Calculations on monoclinic Ga₂SeSTe (Cc) with DFT-r2SCAN yield a volume of 27.5 Å^3/atom.
Calculations on rhombohedral Li₂TlAsI₆ (R-3) with PBE0 yield a calculated bandgap of 3.26 eV.
With TM, we obtain for rhombohedral GaAl₄P₄As (R3m) (+3.6% shear deformation between [0001] and [11-20]) (remark: doubtful: the cell isn't fully relaxed) a threshold energy for strong absorption (10 per micrometer) of 3.241 eV, a reflectance at 589 nm of 29.27 %, a 589 nm refractive index of 3.357, an imaginary refractive index (589 nm) of 0.008, a 193 nm refractive index of 1.359 and an imaginary refractive index (193 nm) of 2.854.
Calculations on C6H6Se4 (P21) (at 1 GPa) with HSE06+D3 yield a calculated bandgap of 1.59 eV.
Calculations on Pd3Ge (I4/mcm) (at 9 GPa) with DFT-PBEsol yield an a of 5.315 Å, a lattice constant c of 7.893 Å, a mass per unit volume of 11.68 g cm⁻³, an avg. NN distance rNN of 2.509 Å and an average distance from the Pd site to its first coordination shell of 2.744 Å.
With rev-vdW-DF2, we obtain for rhombohedral CaSbS₃ (R-3) a me* of 0.84 m_0.
Calculations on orthorhombic Ag₃Pd₃InSb (Imm2) with DFT-HSE06 yield a calculated bandgap of 0.00 eV.
Calculations on rhombohedral CoPd (R-3m) (external pressure of 6 GPa) with MEAM (force field) yield a volume of 12.9 Å^3/atom.
With DFT-PBEsol, we obtain for tetragonal Cs₂CrClBr₅ (I4mm) a total magnetic moment per atom of 0.23 μ_B/atom.
Calculations on rhombohedral Mg₄Co₂NiZn (R-3m) with DFT-r2SCAN yield a total magnetic moment per atom of 0.35 μ_B/atom.
Calculations on Ti4N (Cmce) with DFT-PBEsol yield a DOS near EF (about ±0.2 eV) of 0.706 states/eV per atom.
Calculations on triclinic C₆H₁₀BrNPbS₂ (P-1) with HSE06+D3 yield a calculated Eg (direct) of 4.117 eV.
Calculations on α-MoB (external pressure of 2 GPa) with DFT (LDA) yield a DOS near EF (about ±0.2 eV) of 0.317 states/eV per atom.
Calculations on rhombohedral BiFeO₃ (R3c) ((11-20) biaxial strain, ε = -1%) with SevenNet-l3i5 (machine-learned potential) yield an energy relative to the unstrained structure of 1.202 meV/atom and a half-trace of the in-plane stress tensor (compression negative) of -1.490 GPa.
Calculations on trigonal MgHg₅S₂Te₄ (P3m1) ((0001) biaxial strain, ε = -1.2%) with PET-MAD-S 1.6+D3(BJ) (machine-learned potential) yield an energy relative to the unstrained structure of 2.118 meV/atom and a half-trace of the in-plane stress tensor (compression negative) of -0.895 GPa.
Calculations on monoclinic C₁₆H₆F₄N₂O₂ (P2₁/c) (external pressure of 6 GPa) with r2SCAN+D3(BJ) (remark: without LO-TO splitting) yield a top zone-centre optical mode of 3411 cm⁻¹.